Simulation summary

rutile tin dioxide in P4₂/mnm (+3.6% uniaxial strain along [001], other dimensions held) was studied in mBEEF, where its strain-induced change in total energy equals 17.70 meV per atom and its σ_uniaxial (tensile > 0) equals 14.30 GPa.

Within rVV10, WV₃S₆Te₂ in P3m1 is found to have an atomic volume of 20.0 A^3/atom.

MoCo₂ in Cmcm (at 15 GPa) was studied in r2SCAN+rVV10+SOC, where its atomic volume equals 11.1 A^3/atom.

CoCuW₂P₄ in P3̄m1 was studied in SevenNet-0 (machine-learned potential), where its atomic volume equals 13.9 A^3/atom.

Within r2SCAN meta-GGA, Ga₂AlN₂P in Cm is found to have a softest optical mode frequency at q = 0 (negative if unstable) of 137.1 cm^-1.

Within HSE06 hybrid DFT, Sn₂PtSe₆ in P3̄m1 is found to have a calculated direct band gap of 1.671 eV.

Within PET-OMAD-S (machine-learned potential), KInSe₂ in P3̄m1 is found to have an elastic stiffness c44 of 19.56 GPa, a VRH Poisson's ratio of 0.278, an aggregate compressional wave velocity VP of 3.656 km s⁻¹, a transverse elastic wave velocity in the polycrystal of 2.026 km s⁻¹ and an elastic Debye temperature θD of 224.4 K.

YFI2 in P63/mmc (+1.5% biaxial strain in the (11-20) plane) was studied in r2SCAN+D3(BJ), where its strain-induced change in total energy equals 1.947 meV per atom and its half-trace of the in-plane stress tensor (compression negative) equals 0.704 GPa.

LaY2CuO6 in Pm was studied in r2SCAN meta-GGA, where its atomic volume equals 13.4 A^3/atom.

Within ωB97X, ZnHg3S4 in P-43m (remark: doubtful: it includes the strain energy of another functional's geometry) is found to have a mixing energy relative to ZnS and HgS in the F4̄3m structure of 11.26 meV per atom.

Tl₂H₂I₃Br in Fmm2 (+1% biaxial strain in the (001) plane) was studied in HSE06 hybrid DFT, where its unit cell dimension a equals 8.672 Å, its unit cell dimension b equals 11.41 Å, its unit-cell parameter c equals 11.26 Å, its mass per unit volume equals 5.194 g/cm3, its average nearest-neighbor distance ⟨dNN⟩ equals 2.255 Å and its shortest bond length from H to its first coordination sphere equals 1.522 Å.

Within DFT (PBEsol), BaBi in P6̄m2 is found to have a bulk modulus B0 of 28 GPa.

AgCuIn in I4mm (-4.5% biaxial strain in the (100) plane, other dimensions held) was studied in r2SCAN meta-GGA, where its softest optical mode frequency at q = 0 (negative if unstable) equals 131.5 cm^-1.

Within HSE06 hybrid DFT, CaPdAlSi2 in I-4m2 is found to have a calculated electronic band gap of 0.00 eV.

Within DFT (PBEsol), BaSrCdSb₂ in Cm is found to have a bulk modulus B0 of 33 GPa.

W3V2C5 in P-6m2 was studied in DFT-LDA, where its density of states N(E) averaged over approximately EF ± 0.2 eV equals 0.547 states/eV per atom.

Al₃AsSb₂ in P6₃mc was studied in vdW-DF3-opt1, where its calculated electronic band gap equals 0.28 eV.

LiLuC₂O₆ in R3̄ (+1.6% uniaxial strain along [0001]) was studied in r2SCAN+D4, where its softest optical mode frequency at q = 0 (negative if unstable) equals 97.63 cm^-1, its average ε∞ equals 2.875, its directionally averaged long-wavelength refractive index equals 1.696 and its linear birefringence (e-ray index minus o-ray index) equals -0.211.

Within SOGGA, LaRh₂In₂B in P4/mmm (on the lattice of LaCo2In2B) is found to have a density of states N(E) averaged over approximately EF ± 0.2 eV of 0.725 states/eV per atom.

TiSnSeTe₃ in P3m1 was studied in PBEsol+DMFT, where its largest paramagnetic-state d-shell local moment at long times equals 0.186 Bohr magnetons, its max. d-shell μ_inst equals 1.550 Bohr magnetons and its mass enhancement m*/m equals 1.081.

luzonite Cu₃AsS₄ (+1% uniaxial strain along [100]) was studied in MACE-MPA-0 (machine-learned potential), where its strain-induced change in total energy equals 0.233 meV per atom and its σ_uniaxial (tensile > 0) equals 0.409 GPa.

Within r2SCAN meta-GGA, Rb2SnCl6 in P-3m1 is found to have an ε(0) of 7.0.

Within HSE06 hybrid DFT, HfTaMg2 in P4/mmm is found to have a calculated electronic band gap of 0.00 eV.

Within DFT (PBEsol), PtNiSi₂ in Pmc2₁ is found to have an electrical resistivity at 300 K of 16.0 uOhm cm.